transition-state theory on r2SCAN on r2SCAN+rVV10 geometries run on amorphous phase of Al3O3N, one Ne atom (remark: not checked against measurements; a learned potential made the glass; uncertain by an order of magnitude or more; a real film may be far more permeable; in some cells the top is approximate, as no saddle converged, or what the saddle joins is unconfirmed, or the barrier is only a lower bound for its path) finished: base-10 logarithm of the dilute-gas permeability P in mol/(m s Pa) at 25 °C, median across 5 cells = -66.9, base-10 logarithm of the dilute-gas permeability P in mol/(m s Pa) at 200 °C, median across 5 cells = -47.3, base-10 logarithm of the dilute-gas permeability P in mol/(m s Pa) at 400 °C, median across 5 cells = -37.3
ωB97M-V/C-PCM//B3LYP-D4 run on aqueous Si-Ge scission with F⁻ as the etching species (SiH2(GeH3)-GeH3 cluster for SiGe), no further explicit waters, etchant at 1 mol/L, associative path (remark: this method missed its lab check; rough, as its top isn't a saddle; with so few waters the barrier may be far off; ωB97M-V's barriers for Ge and SiGe are far above those from measured etch rates) finished: largest free energy barrier at 25 °C measured from the reactants or any preceding minimum = 31.4 kJ mol⁻¹, per-bond log10 TST rate (rate in s⁻¹) for 1 M etchant at T = 25 °C = 7.3
r2SCAN+rVV10 run on Mg/Zr co-substituted AlN in the layered hexagonal phase, kept flat, with cation-site fractions of 8.33% and 8.33%, respectively, clamped to the wurtzite phase's (0001) plane at 0% biaxial strain, one quasi-random Al40Mg4Zr4N48 cell finished: average Bader charge of Al = 2.52 e, average Bader charge of Mg = 1.70 e, average Bader charge of Zr = 2.29 e, average Bader charge of N = -2.43 e
r2SCAN+rVV10//rev-vdW-DF2 run on dissociation of adsorbed HCO into CH* and O* on Al-terminated Ni2Al3(10-11) (remark: the same calculation in rev-vdW-DF2 missed its lab check) finished: Ea from the adsorbed reactant = 0.76 eV
HSE run on O vacancy with Mg in place of Hf beside it near the interface of amorphous HfO2 on amorphous SiO2, 1.2 Å into the amorphous HfO2 from interface 1 (remark: one site in one model) finished: total spin moment in charge state -2 = 0.00 μB
DFT-LDA run on t-Hf0.25Zr0.75O2:Sr (P42/nmc) with 6.25% Sr on the cation sublattice and 3.12% charge-compensating V_O on the O sublattice, stress-free, one quasi-random Zr23Hf7Sr2O62 cell (remark: not checked against measurements; the tetragonal cell is distorted, and is tetragonal only on average; nearer to cubic than to tetragonal) finished: ε∞ (mean) = 5.34
HSE run on H_i near the interfaces of the ZrO2/SiO2/Si(001) stack, 2.7 Å into the amorphous SiO2 from interface 3, the second interface of SiO2 with ZrO2, bonded to 1 O at charge +1, bonded to 1 Si at charge -1 (remark: one site in one model; this method missed its lab check; includes rebonding) finished: ΔQ (+1/-1) = 10.8 amu^½ Å
HSE06 on r2SCAN+rVV10 geometries run on La,Ta-codoped polar orthorhombic ZrO2 (Pca2₁) with 6.25% La and 6.25% Ta on the cation sites, (001) film at -2% biaxial strain, one quasi-random Zr28La2Ta2O64 cell, uniform polarization reversal with the polar and spacer layers swapping roles finished: calculated band gap (at the transition state) = 5.38 eV
HSE run on fluorite CaF2, fluorine divacancy, in its lowest form at each charge (remark: not checked against measurements) finished: V_rel (q = -1, EF = VBM) = 9.6 Å³, relaxation volume of the defect with charge -1, electron chemical potential at the CBM = -2.6 Å³
r2SCAN with half a core hole run on a-In-Ga-O (cation ratio In:Ga = 1:2), O atom (neighbours Ga at 1.75 Å (which has 3 O), In at 2.15 Å (5 O), In at 2.26 Å (7 O); 2.79 Å from the defect) at an O vacancy (charge +2; the missing O was bonded to 2 Ga; nearest metals Ga at 2.2 Å, Ga at 2.7 Å, Ga at 2.9 Å, In at 3.4 Å and In at 3.5 Å) (remark: such values missed their lab check; a learned potential made the glass) finished: change in oxygen K-edge X-ray absorption onset energy from that of the same atom without the defect = -0.51 eV, O K-edge absorption centroid shift relative to the same atom without the defect = -0.31 eV
r2SCAN-D4//ωB97X-D3(BJ) run on abstraction reaction SnCl4 + GeH3 → SnCl3 + GeH3Cl in the gas phase (remark: the same calculation in ωB97M-V missed its lab check on activation energies) finished: enthalpy of activation at 298 K (doublet pathway, from separated reactants) = -11.2 kJ mol⁻¹
r2SCAN+rVV10 run on Al dopant on the Zr site at the 180° (100) domain wall in orthorhombic Pca2_1 ZrO2, with the tetragonal pattern kept and the polar layers in register, charge -1, defect at (0, 0, 0) of the non-polar parent's cell, one defect per 51 Å² of wall (remark: not checked against measurements; the fixed cell favours places midway through a step; the wall is held partway through a step, so it depends on the defects' spacing; uncorrected for its images' field, which can attract the wall) finished: defect–wall interaction energy, with attraction counted as positive = 0.163 eV
PBEsol ΔSCF on r2SCAN+rVV10 geometries run on silanol-terminated SiO2 (α-cristobalite, (101) face) with 4.9 single ≡Si–OH sites per nm², surface O atom (bonded to H and Si, and to Zr of the adsorbate; 0.1 Å above the adsorbate-free surface's top heavy atom) beside intact adsorbed Zr(OEt)4, coverage 0.61 per nm² (remark: its lab check passed, but had no case like this) finished: EB(O 1s) (adsorbate-free surface E_vac = 0, calibrated to one experimental line) = 538.58 eV, O 1s binding energy shift relative to the substrate peak = 0.64 eV
HSE run on ordered Hf0.5Zr0.5O2 (space group Pc), complex of a substitutional Mg impurity at the Hf site and interstitial H, polar orthorhombic phase, Hf and Zr in alternate (001) planes, charge 0, spin 1/2, about C1 symmetry, nucleus: O with 2 Zr at 2.05 to 2.14 Å and 1 Hf at 2.15 Å, 2.78 Å from the atom with the most spin (remark: this charge is never the stable one) finished: p-orbital spin population in the atom's PAW sphere = 0.020 electrons
harmonic transition-state theory on RPBE//rev-vdW-DF2 run on the reaction cod* → cyclo[CCH2CH2CHCHCH2CH2CH]* + H* on Ir(100), cod: 1,5-cyclooctadiene finished: base-10 logarithm of the forward reaction rate constant in s⁻¹ at 200 °C = 8.5, base-10 logarithm of the forward reaction rate constant in s⁻¹ at 300 °C = 9.4, base-10 logarithm of the forward reaction rate constant in s⁻¹ at 400 °C = 10.0, log10 of the site-normalized backward rate constant in s⁻¹ at unit coverages, 300 °C = 7.6, log10 of the reaction probability per incident gas molecule at 300 °C = -2.3
r2SCAN molecular dynamics run on Si–H-terminated 4H-SiC(0001) (one H on each outermost Si), recoil ejection of SiH from the surface, kick along the outward normal to the group SiH as a whole, which has 3 Si-C bonds to the surface and whose Si lies 1.49 Å below the highest atom, 0.98 nm² cell at 0 K, one trajectory after a recoil of 13.21 eV finished: net spin moment inside the atomic spheres of the SiH at 100.53 fs = 0.28 μB, net spin moment inside the atomic spheres of the SiH at 124.87 fs = 0.28 μB, net spin moment inside the atomic spheres of the SiH at 150.03 fs = 0.28 μB